* Ni3AuSb8 (space group R-3): PBEsol (remark: without LO-TO splitting) top optical phonon 239 cm⁻¹